Computed values

| formula | symmetry | system | functional | remark | result |
|---|---|---|---|---|---|
| GdS | Fm-3m | (110) surface, 3.9 Å film | DFT (PBEsol) | not the ground state; doubtful | DOS within ~0.2 eV of EF 2.276 states/eV per atom; spin polarization near the Fermi level -32.63 % |
| VPtNi | Imm2 | (100) surface, 4.0 Å film | DFT (PBEsol) | - | DOS within ~0.2 eV of EF 1.518 states/eV per atom |
| Au1 Ca3 | Pnma, No. 62 | (010) surface plane, 4.9 Å thick film | DFT (PBEsol) | doubtful | DOS within ~0.2 eV of EF 0.845 states/eV per atom |
| rock-salt LaP | Fm-3m | - | DFT (PBE) | doubtful | DOS within ~0.2 eV of EF 0.118 states/eV per atom |
| Co1 Ni1 Si4 | R-3m, No. 166 | (10-10) surface plane, 6.5 Å thick film | r2SCAN meta-GGA | - | DOS within ~0.2 eV of EF 0.463 states/eV per atom |
| CrTaO4 | Cmmm | (100) surface, 12.9 Å film | DFT (PBEsol) | - | DOS within ~0.2 eV of EF 0.327 states/eV per atom; spin polarization near the Fermi level 62.82 %; maximum spin magnetic moment on a single atom 2.246 μ_B |
| Ti3N2 | R-3c | - | r2SCAN meta-GGA | - | DOS within ~0.2 eV of EF 0.405 states/eV per atom |
| As1 Nb1 P1 Ta1 | Imm2, No. 44 | (010) surface plane, 6.8 Å thick film | r2SCAN meta-GGA | - | DOS within ~0.2 eV of EF 0.564 states/eV per atom |
| Fe2Si | P-3m1 | (10-10) surface, 10.1 Å film | DFT (PBEsol) | - | DOS within ~0.2 eV of EF 0.772 states/eV per atom; spin polarization near the Fermi level -1.45 %; maximum spin magnetic moment on a single atom 2.476 μ_B |
| C2 Hf1 Zr1 | R-3m, No. 166 | - | DFT (PBEsol) | - | DOS within ~0.2 eV of EF 0.148 states/eV per atom |
| nickel germanide (NiGe) | - | (010)-cut slab, ~10 Å thick, outermost Ni replaced by Co | DFT (PBE) | - | DOS within ~0.2 eV of EF 0.572 states/eV per atom; spin polarization near the Fermi level -32.77 %; maximum spin magnetic moment on a single atom 0.705 μ_B |
| Mo3 W1 | C2/m, No. 12 | (100) surface plane, 4.4 Å thick film | DFT (PBEsol) | doubtful | DOS within ~0.2 eV of EF 0.935 states/eV per atom |
| Mo1 Ru1 | P-6m2, No. 187 | (11-20) surface plane, 5.5 Å thick film | DFT (PBE) | - | DOS within ~0.2 eV of EF 1.202 states/eV per atom |
| Ag1 Al2 Co1 | P4/mmm, No. 123 | (110) surface plane, 8.1 Å thick film | DFT (PBEsol) | - | DOS within ~0.2 eV of EF 0.499 states/eV per atom |
| iron (Fe) | - | (0001)-cut slab, around 10 Å in thickness | r2SCAN meta-GGA | doubtful | DOS within ~0.2 eV of EF 1.597 states/eV per atom |
| As1 P1 Ta1 | C2/m, No. 12 | (010) surface plane, 8.3 Å thick film | r2SCAN meta-GGA | - | DOS within ~0.2 eV of EF 0.341 states/eV per atom |
| C1 Si1 Sn2 | R3m, No. 160 | - | DFT (PBE) | - | DOS within ~0.2 eV of EF 0.208 states/eV per atom; mean magnitude of the group velocity on the Fermi surface 3.839 10⁵ m/s |
| Ge1 Ir1 | - | (001)-cut slab, ~9 Å thick, outermost Ge replaced by Si | DFT (PBEsol) | - | DOS within ~0.2 eV of EF 0.337 states/eV per atom |
| Co2CdSi | P4/mmm | (110) surface, 5.9 Å film | DFT (PBE) | - | DOS within ~0.2 eV of EF 1.209 states/eV per atom |
| B20 manganese monosilicide | P213, No. 198 | (001) surface plane, 6.8 Å thick film | RPBE | - | DOS within ~0.2 eV of EF 0.616 states/eV per atom; spin polarization near the Fermi level -17.91 %; maximum spin magnetic moment on a single atom 2.923 μ_B |
| Mo3 N2 W1 | Imm2, No. 44 | (100) surface plane, 4.2 Å thick film | DFT (PBEsol) | - | DOS within ~0.2 eV of EF 0.915 states/eV per atom |
| AlCu | C2/m | (001) surface, 13.0 Å film | DFT-LDA | - | DOS within ~0.2 eV of EF 0.259 states/eV per atom |
| RuNiGe2 | P4/mmm | (110) surface, 6.4 Å film | r2SCAN meta-GGA | - | DOS within ~0.2 eV of EF 0.567 states/eV per atom |
| TaRe | Cmmm | (100) surface, 6.3 Å film | r²SCAN+SOC | - | DOS within ~0.2 eV of EF 0.725 states/eV per atom |
| perovskite calcium ruthenium trioxide | - | (100) surface plane, 8.3 Å thick film | DFT (PBEsol) | - | DOS within ~0.2 eV of EF 0.567 states/eV per atom; spin polarization near the Fermi level -18.62 % |
| S2 Se2 Sn1 Zr1 | P2/m, No. 10 | ultrathin sheet, 3 ML | PBE+D3(BJ) | doubtful | DOS within ~0.2 eV of EF 0.150 states/eV per atom |
| N3 Ta2 Zr1 | P-62m, No. 189 | (10-10) surface plane, 4.6 Å thick film | r2SCAN meta-GGA | - | DOS within ~0.2 eV of EF 0.350 states/eV per atom |
| Co1 Si1 Ti1 | Pnma, No. 62 | (100) surface plane, 12.1 Å thick film | DFT (PBE) | - | DOS within ~0.2 eV of EF 0.900 states/eV per atom |
| hcp lead | P63/mmc, No. 194 | (0001) surface plane, 14.6 Å thick film | PW91 | - | DOS within ~0.2 eV of EF 0.661 states/eV per atom |
| Hf1 Ni2 Si2 | I4/mmm, No. 139 | - | DFT (PBE) | - | DOS within ~0.2 eV of EF 0.544 states/eV per atom |
| orthorhombic Ag3Sn | - | (100) surface plane, 4.8 Å thick film | DFT-LDA | - | DOS within ~0.2 eV of EF 0.470 states/eV per atom |
| bcc tantalum | - | (110) surface plane, 18.5 Å thick film | DFT (PBEsol) | - | DOS within ~0.2 eV of EF 1.277 states/eV per atom |